Formula & Symmetry & Case & Method & Result \\
\hline
CdSnCl4 & C2/m & sheet, 1 layer & rev-vdW-DF2 & cleavage energy 0.19 J/m2 \\
CuAgZn4In2Se8 & Amm2 & - & DFT-PBEsol & hole mass (harmonic mean over directions) 0.114 m_e; energy of mixing from CuZn2InSe4 and AgZn2InSe4 in the I-42m structure 3.293 meV/atom \\